* amorphous HfO2 with 6.7 OH per nm², reaction HfCl4 → HfCl3* + Cl* at a full inhibitor layer of butanethiol (bound by BuSH + OH* → C4H9S* + H2O; 3.3 per nm²), less one molecule per cell,, 1.19 nm² cell: r2SCAN+rVV10 (remark: not checked against measurements; one patch of a glass that a learned potential made) apparent activation energy relative to the separated reactants -1.06 eV, activation barrier relative to the adsorbed state 0.65 eV, change in transition-state energy due to the inhibitor (inhibited − uninhibited, most favorable site on each) 1.21 eV, ΔE, separated reactants → adsorbed products -1.33 eV
* bare TiN(100), reaction [C4H7O]* + Hf(NMe2)4 → NMe2* + [C4H7O]Hf(NMe2)3* (Hf(NMe2)4 = tetrakis(dimethylamido)hafnium) at a full inhibitor layer of butanal (bound by butanal → C4H7O* + ½ H2; 5.6 per nm²), 1.78 nm² cell: r2SCAN+rVV10 (remark: not checked against measurements; from a constrained structure, not a true saddle) apparent activation energy relative to the separated reactants 2.77 eV, activation barrier relative to the adsorbed state 3.44 eV
* bare (110) face of tungsten, reaction Si(nBu)(OH)3 → Si(nBu)(OH)2* + OH* (Si(nBu)(OH)3 = butyltrihydroxysilane), surface cell area 1.13 nm²: RPBE//r2SCAN+rVV10 (remark: r2SCAN+rVV10 missed its lab check on barriers) apparent activation energy relative to the separated reactants 0.15 eV
* amorphous SiO₂ film surface with an areal OH density of 4.1/nm², reaction O-[C3H9Si]* + Ru(EtCp)2 → O-Ru(EtCp)* + [C3H9Si]EtCp (Ru(EtCp)2 = bis(ethylcyclopentadienyl)ruthenium) at a full inhibitor layer of (diethylamino)trimethylsilane (bound by SiMe3(NEt2) + H* → SiC3H9* + C4H11N; 2.8 per nm²), less one molecule per cell,, surface cell area 1.45 nm²: ωB97M-V//r2SCAN+rVV10 (remark: not checked against measurements; a higher saddle may lie on the way; from a constrained structure, not a true saddle; one patch of a glass that a learned potential made; the slab has a lower form) apparent activation energy relative to the separated reactants 3.01 eV, activation barrier relative to the adsorbed state 3.94 eV
* a-Si₃N₄ with an areal density of 4.3 per nm² for NH₂ and 4.3 per nm² for NH, reaction [C2F3O2]* + HfCp(NMe2)3 → NMe2* + [C2F3O2]Hf(C5H5)(NMe2)2 (HfCp(NMe2)3 = (cyclopentadienyl)tris(dimethylamido)hafnium) at a full inhibitor layer of CF3COOH (bound by CF3COOH + NH2* → C2O2F3* + NH3; 3.4 per nm²), less one molecule per cell,, surface cell area 1.16 nm²: optB88-vdW//r2SCAN+rVV10 (remark: not checked against measurements; a higher saddle may lie on the way; an unconfirmed saddle; its edge-sharing tetrahedra may be unusually reactive; one patch of a glass that a learned potential made; the slab has a lower form) apparent activation energy relative to the separated reactants 1.99 eV, activation barrier relative to the adsorbed state 3.30 eV
* amorphous Al₂O₃ film surface with an areal OH density of 7.2/nm², reaction [C6H6N]* + Ru(tmm)(CO)3 → [C6H6N]Ru(tmm)(CO)2* + CO (Ru(tmm)(CO)3 = tricarbonyl(trimethylenemethane)ruthenium) at a full inhibitor layer of aniline (bound by aniline + OH* → C6H6N* + H2O; 4.5 per nm²), less one molecule per cell,, surface cell area 1.11 nm²: rev-vdW-DF2//r2SCAN+rVV10 (remark: not checked against measurements; an unconfirmed saddle; one patch of a glass that a learned potential made; the slab has a lower form) apparent activation energy relative to the separated reactants 1.36 eV, activation barrier relative to the adsorbed state 1.79 eV
* bare (110) face of molybdenum, reaction MoO2Cl2 → MoO2Cl* + Cl* at a full inhibitor layer of acetylacetone (enol) (bound by Hacac → C5H7O2* + ½ H2; 3.3 per nm²), less one molecule per cell,, surface cell area 1.54 nm²: optB88-vdW//r2SCAN+rVV10 (remark: not checked against measurements; from a constrained structure, not a true saddle; its electronic state is in doubt) apparent activation energy relative to the separated reactants -2.26 eV, activation barrier relative to the adsorbed state 0.67 eV
* bare (111) face of copper, reaction Ru(tmm)(CO)3 → Ru(tmm)(CO)2* + CO* (Ru(tmm)(CO)3 = tricarbonyl(trimethylenemethane)ruthenium) at a full inhibitor layer of benzenethiol (bound by PhSH → C6H5S* + ½ H2; 5.4 per nm²), less one molecule per cell,, surface cell area 1.48 nm²: optB88-vdW//r2SCAN+rVV10 (remark: not checked against measurements; a higher saddle may lie on the way; a lower path may exist; the inhibitors move aside, over an unknown barrier) apparent activation energy relative to the separated reactants 3.64 eV, activation barrier relative to the adsorbed state 4.19 eV, change in transition-state energy due to the inhibitor (inhibited − uninhibited, most favorable site on each) 3.68 eV
* bare (0001) face of ruthenium, reaction Ta(NMe2)5 → Ta(NMe2)4* + NMe2* (Ta(NMe2)5 = pentakis(dimethylamido)tantalum) at a full inhibitor layer of acetic acid (bound by AcOH → C2H3O2* + ½ H2; 7.6 per nm²), less one molecule per cell,, surface cell area 1.57 nm²: rev-vdW-DF2//r2SCAN+rVV10 (remark: not checked against measurements; a surface atom is drawn up, over an unknown barrier; from a constrained structure, not a true saddle) apparent activation energy relative to the separated reactants 6.59 eV, activation barrier relative to the adsorbed state 7.11 eV, change in transition-state energy due to the inhibitor (inhibited − uninhibited, most favorable site on each) 8.18 eV